Calculated properties

| compound | symmetry | functional | magnitude of the largest Ni magnetic moment within atomic spheres [μ_B] |
|---|---|---|---|
| MgNi2TeO6 | P21/c, no. 14 | DFT-HSE06 | 1.70 |